Calculated properties

According to r2SCAN, hexagonal YRuGe (space group P-62m) has a shear modulus of 74 GPa and an elastic modulus of 188 GPa.